First-principles data

| formula | case | method | remark | result |
|---|---|---|---|---|
| α-cristobalite SiO2(101) with 4.9 Q3 silanols (single Si-OH) per nm² | reaction O-Sn(NMe2)3* + OH → O-Sn(NMe2)2(OH)* + NMe2 (ligand's substitution by a radical; following O-H* + Sn(NMe2)4 → O-Sn(NMe2)3* + HNMe2; the grafted Sn is bonded to one O of the surface), 1.63 nm² cell | rev-vdW-DF2//r2SCAN+rVV10 | not checked against measurements | energy of reaction between isolated reactants and isolated products -1.39 eV; E(separated products, best site found) − E(separated reactants) -1.45 eV; energy change from separated reactants to products still adsorbed on the surface -2.04 eV; desorption energy of the gas-phase product 0.65 eV |
| surface reaction CH(ads) + O(ads) → OH(ads) + C(ads) on Cu(111) | - | RPBE//rev-vdW-DF2 | not checked against measurements | reaction energy for separately adsorbed reactants and products 0.77 eV |